Calculated properties

* BaGe2Mn2 [I4/mmm, No. 139], (100)-oriented surface, 8.1 Å film: GGA-PBEsol surface formation energy 1.00 J/m2
* AuBa2Sb [Fm-3m, No. 225], (110)-oriented surface, 8.6 Å film: PBEsol+D3 (remark: doubtful: it includes the strain energy of another functional's geometry) surface formation energy 0.72 J/m2
* barium zincate [Pna21, No. 33], (010)-oriented surface, 11.0 Å film: MACE-MPA-0+D3(BJ) (machine-learned potential) surface formation energy 0.71 J/m2
* Al2CuNi [P4/mmm, No. 123], (110)-oriented surface, 8.2 Å film: r2SCAN meta-GGA surface formation energy 1.47 J/m2
* Cl6K2Pu [C2/m, No. 12], (110)-oriented surface, 11.7 Å film: r2SCAN meta-GGA (remark: doubtful: it includes the strain energy of another functional's geometry) surface formation energy 0.05 J/m2
* N4NbTiZr2 [P4mm, No. 99], (110)-oriented surface, 4.4 Å film: r2SCAN meta-GGA surface formation energy 1.44 J/m2
* rubidium aluminate [I-42d, No. 122], (110)-oriented surface, 11.9 Å film: WC (remark: doubtful: it includes the strain energy of another functional's geometry) surface formation energy 1.31 J/m2
* GaB2P2Sb [P3m1], (11-20) surface, 7.2 Å film: GGA-PBEsol surface formation energy 0.87 J/m2
* Ba3N3Ru [P63/m, No. 176], (0001)-oriented surface, 10.9 Å film: r2SCAN+SOC (remark: doubtful: it includes the strain energy of another functional's geometry) surface formation energy 0.54 J/m2
* Sc3Zr [P4/mmm], (110) surface, 11.3 Å film: HSE06 hybrid DFT (remark: doubtful: it includes the strain energy of another functional's geometry) surface formation energy 1.24 J/m2
* CGa6Hf10 [P-31m, No. 162], (11-20)-oriented surface, 7.9 Å film: HSE06 hybrid DFT (remark: doubtful: it includes the strain energy of another functional's geometry) surface formation energy 2.13 J/m2
* TiNbCAs [P-3m1], (11-20) surface, 4.9 Å film: r2SCAN+D3(BJ)-ATM surface formation energy 2.53 J/m2